Computed values

With r2SCAN-D4/SMD//B3LYP-D4, we obtain for Si–Si bond cleavage in the silicon cluster model SiH(SiH3)(OH)-SiH3 by OH⁻ in the presence of N(CH3)4⁺ in aqueous solution (microsolvated by 3 additional H2O, c(preassociated etchant) = 1 mol/L, associative path) (remark: this method missed its lab check) a Gibbs energy barrier at 25 °C (largest rise from the reactants or any minimum reached first) of 55.4 kJ/mol and a log10 of the Eyring rate per bond in s⁻¹ (25 °C, 1 mol/L of preassociated etchant) of 3.1. Calculations on OH⁻-induced rupture of the Si–Si bond in the model silicon cluster SiH3-SiH3 in water (no further explicit solvent waters, etchant at 1 M, associative pathway) with DLPNO-CCSD(T)/CBS//B3LYP-D4 plus ωB97M-V/SMD solvation (remark: this method missed its lab check; the vibrations don't confirm a saddle; with so few waters the barrier may be far off) yield a Gibbs energy barrier at 25 °C (largest rise from the reactants or any minimum reached first) of 31.5 kJ/mol and a log10 of the Eyring rate per bond in s⁻¹ (25 °C, 1 mol/L of etchant) of 7.3. With r2SCAN-D4/SMD//B3LYP-D4, we obtain for Sc–O bond cleavage in ScCl2(H2O)-OSc(OH)2(H2O) (a cluster model of Sc2O3) by H3PO4 in aqueous solution (pathway with the entering group first bound to the metal, at 1 M etchant with 3 more explicit waters) (remark: this method missed its lab check; the metal has fewer neighbors than in many solids, so may react far more easily than its film; the metal may hold too few waters; ωB97M-V's barriers on metals are below measured ones; forms with a further bridge, which can be much lower, were left out) a Gibbs energy barrier at 25 °C (largest rise from the reactants or any minimum reached first) of 37.1 kJ/mol and a log10 of the Eyring rate per bond in s⁻¹ (25 °C, 1 mol/L of etchant) of 6.3. Calculations on the aqueous cleavage of the Si-O bond of Si(OSiH3)2F-OSiH3 (a cluster model of SiO2) by acid hydrolysis with H3O⁺ (3 further explicit waters, etchant at 1 mol/L, associative path) with PBE0-D3(BJ)/SMD//B3LYP-D4 (remark: this method missed its lab check; probably too high, as the hydronium must stay beside the bond) yield a Gibbs energy barrier at 25 °C (largest rise from the reactants or any minimum reached first) of 90.0 kJ/mol and a log10 of the Eyring rate per bond in s⁻¹ (25 °C, 1 mol/L of etchant) of -3.0.